## Bi2Sb4O8BrCl [I4/mmm], lattice fixed to that of In2Sb4O8BrCl
evGW@r2SCAN results
computed energy band gap: 1.82 eV